amorphous In-Ga-Zn oxide (In:Ga:Zn = 2:1:2), O atom (bonded to 2 In and 2 Zn; 2.99 Å from the defect) at an O vacancy holding one H (charge +1; as H on metal; the missing O was bonded to 1 In, 1 Ga and 1 Zn; nearest metals Ga at 1.8 Å, Zn at 1.9 Å, In at 2.2 Å, In at 3.5 Å and Ga at 3.5 Å) by HSE06 on r²SCAN geometries (remark: such values missed their lab check; a learned potential made the glass) -> ¹⁷O quadrupolar coupling constant C_Q 3.76 MHz
amorphous InGaZnO4 (cooled at 270 K/ps), Ga atom (neighbours O at 1.77, 1.80, 1.87 and 1.88 Å; nearest metal In at 2.94 Å; 2.42 Å from the defect) at interstitial H (charge +1; as a hydroxyl; nearest metals Ga at 2.4 Å, Ga at 2.6 Å, In at 2.7 Å, In at 2.8 Å and Ga at 2.9 Å) by LAK on r²SCAN geometries (remark: such values missed their lab check; a learned potential made the glass; the sign means little, as η is near 1) -> C_Q(⁷¹Ga) -19.8 MHz, EFG asymmetry parameter η 0.87
reaction SbHCl2⁺(g, rearranged) → SbHCl⁺(g) + Cl(g) by ωB97M-V//ωB97X-D3(BJ) (remark: not checked against measurements) -> E_diss at 0 K 2.67 eV
reaction ZrBr3(g) + e⁻ → ZrBr2(g) + Br⁻(g) by CCSD(T)//ωB97X-D3(BJ) (remark: not checked against measurements) -> thermochemical threshold at 0 K 1.31 eV
the aqueous equilibrium [Zr(OH)4(H2O)2] + C10H16N2O8 ⇌ [Zr(C10H12N2O8)(H2O)2] + 4 H2O, ligand, in any protonation state: ethylenediaminetetraacetate by PBE0-D3(BJ)/SMD//B3LYP-D4 with 12 explicit outer waters (remark: not checked against measurements, and ωB97M-V/SMD's mean absolute error on binding constants is 1.8 log units) -> log10 equilibrium constant (25 °C) 28.5
bare Cu(111), tetrakis(dimethylamido)hafnium adsorbed on a full inhibitor layer of 1-octanethiol (bound by OctSH → C8H17S* + ½ H2; 6.1 per nm²), 1.48 nm² cell, gas at 10 Pa by transition-state theory on optB88-vdW//r²SCAN+rVV10 (remark: not checked against measurements; with estimated vibrations) -> base-10 logarithm of the equilibrium fractional coverage of the intact adsorbate at 250 °C, without reactions -9.1
NbF5 + AlH3 → NbHF4 + AlH2F (gas-phase ligand exchange) by r²SCAN-D4//ωB97X-D3(BJ) (remark: not checked against measurements) -> enthalpy of the singlet transition state for step 2 of 2 relative to the separated reactants at 298 K -85.9 kJ mol⁻¹
F⁺ fragment ion production via e⁻ + IrOF2 → IrOF + F⁺ + 2e⁻ in the gas phase by ωB97M-V//ωB97X-D3(BJ) (remark: not checked against measurements; unsure, as CCSD(T) disagrees) -> thermochemical threshold at 0 K 20.70 eV
Rh_6 cluster on low-cristobalite SiO2(101) with 4.9 single silanol groups per square nanometre, best structure from the search, no reaction with the substrate by PBEsol (remark: the same calculation in r2SCAN+rVV10 missed its lab check; may include a change of the surface itself; rests on an intact structure that is metastable against reacting with the surface) -> E_(N−1) + E_1 − E_N (adsorbed clusters and isolated adatom) 2.86 eV, binding energy relative to separate adsorbed clusters of 3 and 3 atoms (positive if bound) 4.63 eV
clean Ru(0001) vs. amorphous SiO2 with 4.1 OH/nm², initial uptake of pentakis(dimethylamido)tantalum after the inhibitor acetylacetone (enol) (100 Pa; a layer with a one-molecule gap in each cell wherever it stays), precursor pressure at the surface 10 Pa by transition-state theory on r²SCAN+rVV10 (no better than guessing on published processes) (remark: this method missed its lab check on sticking probabilities; first steps on ideal surfaces, not a film's selectivity; one patch of a glass that a learned potential made; the slab has a lower form; this approach missed its lab check on selectivity) -> log10 of the uptake selectivity for Ru(0001) over SiO2 (ratio of rates) at 150 °C -2.4, log10 of the uptake selectivity for Ru(0001) over SiO2 (ratio of rates) at 250 °C -4.0, log10 of the uptake selectivity for Ru(0001) over SiO2 (ratio of rates) at 350 °C -5.0
rock salt Al0.75Sc0.25N with In on 4.17% of the cation sites, stress-free, one quasi-random Al34Sc12In2N48 cell by r²SCAN+rVV10 -> average Bader charge of Al 2.53 e, average Bader charge of Sc 1.90 e, average Bader charge of In 1.70 e, average Bader charge of N -2.33 e
gaseous Rh(CO)(N2), name: carbonyl(dinitrogen)rhodium by CCSD(T)//ωB97X-D3(BJ) (remark: not checked against measurements) -> vertical IE 7.77 eV, ionization energy (adiabatic) 7.70 eV, EA_vert 1.43 eV, E(neutral) − E(anion) at the anion's equilibrium geometry 2.06 eV
(0001)-oriented 4H-SiC with bilayer surface steps and an adlayer of H, band of the C-H stretch of CH bonded to three Si (2 modes per cell) at the reacting site before the step H* + H* → H2(g) (at two neighbouring atoms of a step's edge (C-H and C-H); with very narrow terraces), in-plane cell area of 2.6 nm² by PBEsol (remark: not checked against measurements) -> absolute IR intensity A per cell (E-field perpendicular to the surface) 0.0 km/mol
the Rh adatom on Al/Rh-terminated CsCl-type RhAl(110), ideal cut by RPBE (remark: not checked against measurements; uses lower magnetic states in which it wasn't relaxed) -> effective formation energy for the stoichiometric composition of the bulk at 300 °C, relative to that bulk 1.73 eV
O diffusion along the coherent interface of Rh(111) with Ru(0001), coincidence lattice with 1:1 surface cells, θ = 0°, ε(Ru) = -0.6%, -0.6% by r2SCAN (remark: this method missed its lab check; an idealized interface) -> activation energy for diffusion along [-101] (including any defect formation energy) 1.54 eV, activation energy for diffusion along [1-21] (including any defect formation energy) 1.54 eV, change in diffusion activation energy from bulk to boundary (direction of lowest activation energy) 0.01 eV, E_a,gb(min) − E_a,bulk + ΔE_seg -0.21 eV
rock-salt MgO supercell with 2 of its 16 Mg atoms replaced by Be, (001) epilayer with -1% biaxial strain, single SQS realization, P1 symmetry, pseudocubic lattice constants a ≤ b by r²SCAN+rVV10 (remark: not checked against measurements) -> lattice parameter along the a axis 4.122 Å, unit cell parameter b 4.137 Å, unit-cell dimension c 4.190 Å, volume per f.u. 17.86 Å^3, largest deviation of α, β or γ from 90° 0.6 deg
breaking of the silicon–silicon bond in SiH(GeH3)(SiH3)-SiH3 (a molecular model of SiGe) by the F⁻ ion in water, explicit solvation by 3 further H2O, 1 mol dm⁻³ etchant, by an associative mechanism by r²SCAN-D4/SMD//B3LYP-D4 (remark: this method missed its lab check) -> ΔG of the reactant complex vs. separated reactants (25 °C) 36.5 kJ mol⁻¹, Gibbs free energy of the first transition state (Si-F bond formation) relative to the separated reactants at 25 °C 55.7 kJ mol⁻¹, Gibbs energy change from the separated reactants to the first intermediate (adduct) at 25 °C 48.8 kJ mol⁻¹, free energy of intermediate 2, with the bond cleaved and a new group on the centre, relative to the isolated reactants at 25 °C 109.6 kJ mol⁻¹, free energy of the third transition state (Si–O bond forming, hydrogen transfer) with respect to the isolated reactants at 25 °C 111.9 kJ mol⁻¹, Gibbs energy ΔG of the post-reactive complex relative to the reactants at infinite separation (25 °C) -13.3 kJ mol⁻¹
monoclinic HfO2, Mg_Hf defect, spin state with total moment 1 μB for defect charge -1 and 0 μB for defect charge -2 by HSE06 + one-dimensional multiphonon theory (remark: one charge is never the lowest (negative U); the host also self-traps holes; from an extrapolated curve; near or past the s-wave limit, so it only shows fast capture; such values missed their lab check badly, and real capture can be far faster) -> direct multiphonon hole capture cross-section at 300 K, charge state -2 4.3e-12 cm², direct multiphonon hole capture cross-section at 150 K, charge state -2 9.8e-12 cm², direct multiphonon hole capture cross-section at 450 K, charge state -2 2.5e-12 cm², direct multiphonon rate coefficient for hole capture at T = 300 K into the defect with initial charge q = -2 2.9e-05 cm³/s, E_a(σ_p) near 300 K, q = -2 before capture -0.03 eV
pristine Ru(0001), reaction TiCl4 → TiCl3* + Cl* at a full inhibitor layer of (dimethylamino)trimethylsilane (bound by SiMe3(NMe2) → SiC5H14N* + ½ H2; 1.9 per nm²), less one molecule per cell,, A = 1.57 nm² per cell by rev-vdW-DF2//r²SCAN+rVV10 (remark: not checked against measurements) -> ΔE, separated reactants → adsorbed products -2.67 eV
the gas-phase dissociation FeF2(CO)2⁺ → FeF(CO)2⁺ + F by ωB97M-V//ωB97X-D3(BJ) (remark: not checked against measurements; a ground state's spin is unsure) -> E_diss at 0 K 2.92 eV
amorphous indium zinc oxide with an atomic In:Zn ratio of 1:1, O atom (neighbours Zn at 1.92 Å (which has 4 O), Zn at 1.92 Å (4 O), In at 2.24 Å (5 O), In at 2.44 Å (6 O)), defect-free, melt-quenched sample 2 by LAK ΔSCF on r²SCAN geometries (remark: not checked against measurements; a learned potential made the glass) -> ΔBE(O 1s) relative to the O mean in the defect-free film 0.16 eV
gaseous WFCl3, name: trichlorofluorotungsten by B2GP-PLYP-D3(BJ)//ωB97X-D3(BJ) (remark: not checked against measurements; spin-contaminated) -> EA_vert 1.32 eV
GaAs, (N_As + H_i) complex, charge +1, C3v symmetry, local vibrational mode: the highest of 4, mainly a stretch of N-H by r2SCAN -> mode frequency (harmonic) 3320 1/cm, harmonic wavenumber for a supercell of 64 lattice sites with single-k-point sampling 3342 1/cm, ω_harm (defect H → D) 2424 1/cm, harmonic vibrational frequency with the defect's ¹⁴N replaced by ¹⁵N 3312 1/cm
bimolecular surface reaction of Al(CH3)2 and MoOF4 adsorbates to Al(CH3)2F and MoOF3 adsorbates on the (110) face of molybdenum by harmonic transition-state theory on rev-vdW-DF2 (remark: this method missed its lab check on barriers; only an estimate, as no saddle converged) -> log10 of the forward rate constant in s⁻¹ at 200 °C, per site at unit coverages 11.9, log10 of the forward rate constant in s⁻¹ at 300 °C, per site at unit coverages 12.1, log10 of the forward rate constant in s⁻¹ at 400 °C, per site at unit coverages 12.2